First-principles data

the reaction AlH2(Me-amd)* → AlH2* + Me-amd* on Ir(111), Me-amd: N,N'-dimethylacetamidinate
functional: harmonic transition-state theory on r²SCAN+rVV10//rev-vdW-DF2
remark: the same calculation in rev-vdW-DF2 missed its lab check on barriers
log10 of the reaction probability per collision from the gas (300 °C): 0.0

cyclo[C(CH2CH3)(SiH)CHCHCHCH](ad) → C2H5C5H4(ad) + SiH(ad) on NiSi(111) (Ni/Si termination)
functional: r²SCAN+rVV10//rev-vdW-DF2
remark: the same calculation in rev-vdW-DF2 missed its lab check; the surface itself rearranges
activation barrier from the adsorbed reactant: 0.59 eV

amorphous WO3 with 4.1 OH per nm² (a model of tungsten's native oxide), carrying the product of O-H* + MoO2Cl2 → O-MoO2Cl* + HCl, reaction MoO2Cl* + H2 → MoHOCl(OH)*, cell footprint 1.46 nm²
functional: r²SCAN+rVV10
remark: one patch of a glass that a learned potential made; the precursor's own reaction is doubtful
Bader charge of the reacting Mo atom at the transition state: 2.59 e
Bader charge of the reacting O atom at the transition state: -0.87 e

a free-standing (011) film of 3 cation layers cut from polar orthorhombic (Pca21) ZrO2, polar axis c, bare, faces named by its polarization as cut
functional: r²SCAN+rVV10
remark: not checked against measurements; the film left that phase as it relaxed, and what it became depends on the search
mean bond length of O bound to 2 cations (at the polarization's negative face): 1.98 Å
mean Bader charge of O bound to 2 cations (at the polarization's negative face): -1.22 e
mean bond length of O bound to 3 cations (at the polarization's negative face): 2.12 Å
mean Bader charge of O bound to 3 cations (at the polarization's negative face): -1.35 e

third intermediate in the aqueous cleavage of the Si-O bond of Si(OSiH3)(OH)2-OSiH3 (a cluster model of SiO2) by NH3, 3 further explicit waters, etchant at 1 mol/L, associative path; at this point: adduct
functional: B3LYP-D4/C-PCM
Si-O distance (bond to the leaving group): 2.156 Å
Si-N distance (new bond): 1.951 Å
angle between the new bond and the bond to the leaving group: 83 degrees

electron-impact ion-pair formation from gas-phase TaF2Cl2 giving TaFCl2⁺ and F⁻
functional: CCSD(T)//ωB97X-D3(BJ)
remark: not checked against measurements
thermochemical threshold energy at 0 K: 10.22 eV

gas-phase reaction Al(C2H5)2Cl → Al(C2H5)(CH2)Cl + CH3
functional: a collision-limit estimate on CCSD(T)//PBE0-D3(BJ) with Lindemann falloff
remark: not checked against measurements
log10 of an upper bound on the rate constant in s⁻¹ (300 °C, in 100 Pa of N2): -11.8

unsupported (11-20) slab of corundum-type α-Ga2O3 (space group R-3c) containing 2 cation layers, orientation given in the axes of a 5.0 × 5.0 × 13.4 Å cell, both faces clean
functional: r²SCAN+rVV10
remark: not checked against measurements; it may have no barrier to the lower form; only metastable; the k-mesh can miss a band edge
ionisation energy (mean of both faces): 7.21 eV
electron affinity (mean of both faces): 5.14 eV
calculated band gap (counting any surface states): 2.1 eV